r²SCAN gives hcp rhenium (P63/mmc) a rigidity modulus of 182 GPa and a Young modulus of 472 GPa. When Re (P63/mmc) is measured, the shear modulus is 179 GPa (polycrystal, 293 K) and the Young's modulus is 460 GPa (hcp, 293 K).